Calculated properties

| compound | symmetry | system | method | remark | result |
|---|---|---|---|---|---|
| Rh(EtCp)(CO)2 adsorbed on Rh(111) precovered with 10.2 H per nm² | - | 1.57 nm² cell | r²SCAN+rVV10//rev-vdW-DF2 | the same calculation in rev-vdW-DF2 missed its lab check on clean surfaces; it may split as it lands; the slab's lower magnetic state isn't used | shift in adsorption energy vs. the clean surface (positive if weaker) 0.26 eV |
| monoclinic HfO2 | P21/c | substitutional Nb on the Hf site adjacent to H in an interstitial position, charge -1, spin 1/2, about C1 symmetry, nucleus: O with 3 Hf at 2.08 to 2.22 Å, 1 H at 2.14 Å and 1 Nb at 2.18 Å, 2.18 Å from the atom with the most spin | r²SCAN on HSE06 geometries | in a test radical the isotropic part was over 25% off the all-electron value | ¹⁷O isotropic hyperfine coupling constant 0.84 MHz; anisotropic ¹⁷O hyperfine coupling constant b (A∥ = a + 2b) -2.99 MHz |
| the aqueous cleavage of the Ga-O bond of Ga(OH)2(H2O)-OZn(OH)(H2O)2 (a cluster model of an oxide of In, Ga, Zn or Sn, such as IGZO or ITO) by HF with H3O⁺ | - | 3 further explicit waters, etchant at 1 mol/L, its parts already together, a path on which the metal first binds the new group | ωB97M-V/SMD//B3LYP-D4 | this method missed its lab check; a structure keeps a stray imaginary mode; includes the metal's uptake of water; the metal may hold too few waters; forms with a further bridge, which can be much lower, were left out | electronic energy change from the isolated reactants to the product complex -176.6 kJ mol⁻¹ |
| alpha-Al2O3 | R-3c | W in an interstitial position, charge +2, spin 1, about S6 symmetry, nucleus: W with 6 O at 2.08 Å and 2 Al at 2.31 Å, part of the defect and with the most spin | HSE06 | transition-metal guests' couplings missed their lab check; much of the isotropic part may be the PAW potential's error; the PAW potential made test molecules' isotropic parts too large; the orbital term is left out, and may be large; the isotropic part lacks core polarization; in a test radical the isotropic part was over 25% off the all-electron value | tungsten-183 principal hyperfine parameter of least magnitude -190 MHz; principal ¹⁸³W hyperfine coupling constant (second largest in magnitude) -190 MHz; ¹⁸³W hyperfine coupling Azz (principal component with the largest absolute value) -220 MHz |
| vacant Ge site near the interface between a SiO2 layer and the underlying Si0.75Ge0.25(110) held at the in-plane lattice constant of Si | - | 2.8 Å into the Si0.75Ge0.25 from interface 1, at a site bonded to 4 Si | HSE06 | one site in one model; a metastable level; the defect moves or rebonds away from this site; a nearby site is lower; a lower state of another sort isn't counted; its rebonding leaves an atom further out short of a bond; not converged with the cell's size; this method missed its lab check; includes rebonding | optical (vertical) defect level for charge -3 → -2, referenced to the valence band edge of Si0.75Ge0.25 0.95 eV; mass-weighted atomic displacement on charge capture or emission, ΔQ (-2/-3) 14.4 amu^½ Å |
| Ni(CO)3 + HF → NiHF(CO)3 (gas phase, oxidative addition) | - | - | ωB97M-V//ωB97X-D3(BJ) | this method missed its lab check on activation energies | enthalpy of activation at 298 K (singlet pathway, from separated reactants) 152.4 kJ mol⁻¹ |
| cubic AsGa | - | substitutional Ni on the Ga site, in its lowest form at each charge | DD-r²SCAN | - | defect relaxation volume for q = 0 -6.3 Å³; biaxial strain coefficient of the formation energy, (001) plane, tensile strain positive, charge state q = 0 34 meV/%; rate of change of the formation energy with uniaxial-stress tensile strain along [110], q = 0, lowest value over orientations 17 meV/%; strain sensitivity of the defect formation energy under [110] uniaxial tensile stress, signed maximum over orientations (q = 0) 17 meV/% |
| CSi | P63mc | 6H polytype, in tension along [2-1-10], other stresses relaxed | r²SCAN | - | true tensile stress σ at ε = 30% 59.0 GPa; true tensile stress σ at ε = 32.5% 58.6 GPa; true tensile stress σ at ε = 35% 58.0 GPa; true tensile stress σ at ε = 37.5% 57.0 GPa |
| model structure 3 for the SiO2-on-Si(001) system | - | Si atom (bonded to 1 O at 1.64 Å, 1 N at 1.71 Å and 2 Si at 2.29 to 2.34 Å; bonded to the added N; 2.5 Å into the Si from the interface) at a regular Si-Si bond with added NH (charge 0; 1.2 Å into the Si from the interface) in a stack | r²SCAN ΔSCF on HSE06 geometries | atoms' shifts narrowly missed their lab check; one small model of the interface; the frozen core made Si's shifts 12% too large in test molecules | Si 2p binding energy minus its mean over interior atoms of the silicon without the defect 1.03 eV |
| OH-terminated anatase TiO2(001) (4.7 terminal OH nm⁻²) | - | N atom (bonded to 2 C) of intact adsorbed 1,2,4-triazole, coverage 0.78 per nm² | PBEsol ΔSCF on r²SCAN+rVV10 geometries | not checked against measurements; the real surface's full reconstruction is left out | core-level N 1s binding-energy shift (relative to N bonded to 2 C in gaseous triazole) -0.41 eV |
| the reaction CHCHCHCC* → CCHCHCC* + H* on Ir(100) | - | - | harmonic transition-state theory on rev-vdW-DF2 | this method missed its lab check on barriers | log10 k_fwd (s⁻¹) at 200 °C 3.4; log10 k_fwd (s⁻¹) at 300 °C 5.3; log10 k_fwd (s⁻¹) at 400 °C 6.7; base-10 logarithm of the per-site reverse rate constant in s⁻¹ at 300 °C and unit coverages 5.9 |
| La on Hf's site in amorphous Hf41Si11N48 | - | mean over sites | r²SCAN | a learned potential made the glass | net Bader charge of La 1.67 e; Bader volume of La 18.8 Å³; atomic magnetic moment of La 0 μ_B; distance from La to its nearest neighbor 2.37 Å |